DFT results

## reaction Al(CH3)3Cl* + ZrCl3* → Al(CH3)2Cl* + Zr(CH3)Cl3* on Al-terminated D023-ZrAl3(110)
harmonic transition-state theory on rev-vdW-DF2 results
remark: this method missed its lab check on barriers; the path's real top is probably higher; only an estimate, as no saddle converged
log10 of the forward rate constant in s⁻¹ (200 °C, per site at unit coverages): 11.0
log10 of the forward rate constant in s⁻¹ (300 °C, per site at unit coverages): 11.3
log10 of the forward rate constant in s⁻¹ (400 °C, per site at unit coverages): 11.4
log10 of the backward rate constant in s⁻¹ (300 °C, per site at unit coverages): 2.8

## hydroxylated m-HfO2(001) (7.6 μ-OH per nm²), band of the O-H stretch of weakly hydrogen-bonded OH bonded to two Hf (one mode per cell) at the reacting site before the step O-H* + O-HfCl3* → (O)2HfCl2* + HCl (earlier: HfCl4 binds at O-H and loses Cl as HCl; one surface proton had also moved), computational cell 1.1 nm² in area
rev-vdW-DF2 results
remark: not checked against measurements
infrared intensity (per cell, field normal to the surface): 39 km/mol

## amorphous indium-zinc oxide (2:1 In:Zn), O atom (of a hydroxyl; neighbours Zn at 2.11 Å (which has 4 O), In at 2.35 Å (6 O), In at 2.44 Å (6 O); H at 0.972 Å; 0.97 Å from the defect) at interstitial H (charge +1; as a hydroxyl; nearest metals Zn at 2.4 Å, In at 2.8 Å, In at 2.8 Å, In at 2.9 Å and In at 3.2 Å)
r²SCAN ΔSCF results
remark: a learned potential made the glass; without the cell's charged background, about 0.2 eV higher per unit of positive charge
core-level O 1s binding-energy shift (relative to its element's mean in the defect-free film): 1.88 eV

## bilayer of GaSe-type In2SeTe (Se-In-In-Te from the bottom) in AbbA AbbA stacking, atomic planes listed from the bottom, A/B/C for anions and a/b/c for cations
optB86b-vdW results
remark: not checked against measurements
electrostatic potential step (vacuum above minus below): 592.5 mV

## clean AlN(10-10), reaction B(C2H5)3(g) → B(C2H5)2* + C2H5* (dissociative adsorption; B(C2H5)2 goes to the N atom and C2H5 to the Al atom) at two top atoms that face each other across a trough (bare Al and bare N), 1.23 nm² cell
r²SCAN+rVV10 results
remark: not checked against measurements
adsorption energy before reaction (negative if bound): -1.97 eV
reaction energy (from the separated reactants to the product): -1.93 eV

## amorphous multicomponent oxide with In, Ga and Zn cations in a mole ratio of 3:2:1, O atom (bonded to 1 In and 2 Ga; to 2 In and 2 Ga without the defect; 3.05 Å from the defect) at interstitial H (charge +1; as a hydroxyl; nearest metals Ga at 2.4 Å, Zn at 2.5 Å, Ga at 2.8 Å, Zn at 2.9 Å and Ga at 3.1 Å)
DFT-r2SCAN results
remark: such values missed their lab check; a learned potential made the glass
quadrupole coupling C_Q of ¹⁷O: 5.61 MHz
field-gradient asymmetry η: 0.28

## elementary step Si2H6_ad → 2 SiH3_ad on Ru(0001) with a Cl precoverage of 5.9 × 10¹⁴ atoms/cm², slab area 1.02 × 10⁻¹⁴ cm² per cell
harmonic transition-state theory on optB88-vdW//rev-vdW-DF2 results
remark: the same calculation in rev-vdW-DF2 missed its lab check on clean surfaces' barriers; an adsorbate has partly split; it may split as it lands; the barrier may be too low, as DFT didn't follow the whole path
log10 of the forward rate constant in s⁻¹ (200 °C): 8.0
log10 of the forward rate constant in s⁻¹ (300 °C): 8.8
log10 of the forward rate constant in s⁻¹ (400 °C): 9.4

## 4H-SiC in P63mc, Ti-H pair (Ti(Si)–H(i)), 4H polytype, charge 0, spin 1/2, on the quasi-cubic site of Si, about Cs symmetry, nucleus: C with 4 Si at 1.89 to 1.91 Å, 5.15 Å from the atom with the most spin
r²SCAN on HSE06 geometries results
remark: this charge is never the stable one
net spin on the atom (in its Voronoi cell): 0.012 electrons

## otherwise Cl-terminated Si(001)-(2×1), reaction GeH3SiH3(g) → GeH3* + SiH3* (dissociative adsorption) at the two atoms of one dimer (bare Si and bare Si), simulation box cross-sectional area: 2.36 nm2
transition-state theory on HSE06-D3(BJ)//r²SCAN+rVV10 results
remark: r2SCAN+rVV10 missed its lab check on barriers; a lower path may exist
log10 of the rate of crossing the barrier in s⁻¹ (from the gas at 1 Torr, per free site, 400 °C): 1.8
log10 of the rate of crossing the barrier in s⁻¹ (from the gas at 1 Torr, per free site, 600 °C): 1.9
log10 of the rate of crossing the barrier in s⁻¹ (from the gas at 1 Torr, per free site, 800 °C): 1.9
log10 of the rate of crossing the barrier in s⁻¹ (from the gas at 1 Torr, per free site, 1000 °C): 2.0
log10 of the rate constant of crossing the barrier in s⁻¹ (from the adsorbed state, 400 °C): 6.4
log10 of the rate constant of crossing the barrier in s⁻¹ (from the adsorbed state, 600 °C): 7.9

## Sn substituting for one Si atom at a depth of 3.3 Å in Ni/Si-terminated NiSi(010), indexed with b < a < c
rev-vdW-DF2 results
remark: this method missed its lab check on pure metals
substitution energy (Sn taken from solid α-Sn, Si returned to solid Si): 1.20 eV
segregation energy (from the like site 5.0 Å deep, negative if this site is favored): -0.11 eV

## cubic NiSi2 in Fm-3m, Al diffusion via vacancies, Si-substitutional, in a pair with V_Si, rich limits at Δμ_i = 0 or zero vacancy formation energy, whichever is reached first, without other compounds
RPBE on r²SCAN geometries results
remark: the same calculation in r2SCAN missed its lab check; an upper bound; diffusion in real samples may be far faster
activation energy of diffusion with equilibrium vacancies (Ni-rich): 1.43 eV
activation energy of diffusion with equilibrium vacancies (Si-rich): 1.90 eV

## amorphous indium-gallium oxide (2:1 In:Ga), Ga atom (bonded to 5 O; 3.60 Å from the defect) at an O vacancy holding two H (charge +2; as one H on metal and a hydroxyl; the missing O was bonded to 2 In and 2 Ga; nearest metals Ga at 1.8 Å, Ga at 1.9 Å, In at 2.7 Å, In at 3.2 Å and Ga at 3.5 Å)
DFT-r2SCAN results
remark: such values missed their lab check; a learned potential made the glass; includes a lasting rearrangement of the glass
quadrupole coupling C_Q of ⁷¹Ga: -19.5 MHz
field-gradient asymmetry η: 0.81

## reaction of MoO2(CH3O)Cl with CH3OH to form MoO2(CH3O)2 and HCl in the gas phase
transition-state theory with Eckart tunneling on ωB97M-V//ωB97X-D3(BJ) results
remark: this method missed its lab check on rates
log10 of the reaction probability per collision (100 °C, high-pressure limit): -9.2
log10 of the reaction probability per collision (200 °C, high-pressure limit): -8.4
log10 of the reaction probability per collision (300 °C, high-pressure limit): -7.9
log10 of the reaction probability per collision (400 °C, high-pressure limit): -7.5

## Si4O5N2 layer on the (001) surface of silicon, Si atom (bonded to 1 O at 1.64 Å and 3 Si at 2.36 to 2.48 Å; 2.5 Å from the defect's centre; 1.1 Å into the Si from the interface) at a regular Si-Si bond with added F (charge -1; 1.0 Å into the Si from the interface) in a stack
r²SCAN ΔSCF on HSE06 geometries results
remark: atoms' shifts narrowly missed their lab check; one small model of the interface; atoms move off their sites; a bond of the stack has broken; the frozen core made Si's shifts 12% too large in test molecules
core-level Si 2p binding-energy shift (relative to the same atom without the defect): -0.53 eV

## Si(OSiH3)(OH)2-OH + HF2⁻ + NH4⁺ (aq), TS3 of Si-O cleavage, SiO2 cluster model, 3 further explicit waters, etchant at 1 mol/L, its parts already together, associative path; at this point: Si-O breaks
B3LYP-D4/C-PCM results
Si-O distance (bond to the leaving group): 2.238 Å
magnitude of the imaginary frequency: 123 cm-1

## amorphous SiO2 bearing 4.1 fluorine atoms per square nanometer, N atom (bonded to H and 2 C, and to Si of the surface) of intact adsorbed HNMe2, 0.69 nm⁻² coverage
r²SCAN+rVV10 results
remark: one small patch, and a learned potential made the glass; the surface is metastable, as it has a lower form
bond length N-H: 1.02 Å
bond length N-C: 1.48 Å
bond length N-Si (to the surface): 2.06 Å
height above the adsorbate-free surface's top heavy atom: 0.3 Å